PBEsol gives RbCrSe2O8 (P-3) (lattice parameters set to RbCrS2O8 values) a magnetic moment of 0.2 μB/atom.

r2SCAN gives K2NiPbO4 (P2/m) (magnetic moments reversed on every other (100) plane) a magnetic moment of 0.0 μB/atom.

r2SCAN gives MgMnO2 (P2_1/m) a magnetic moment of 0.0 μB/atom.

PBEsol predicts that MnPd2Al (I4/mmm) has a magnetic moment of 1.0 μB/atom.

PBEsol gives Fe3Co3Pt2 (Fmmm) a magnetic moment of 1.7 μB/atom.

MS-B86bl gives MnGe2 (I4/mmm) a magnetic moment of 0.3 μB/atom.

PBEsol predicts that CaTiH5 (Imma) has a magnetic moment of 0.1 μB/atom.

HSE06 gives Au2CoGeS4 (Pmn2_1) (remark: not the ground state) a magnetic moment of 0.4 μB/atom.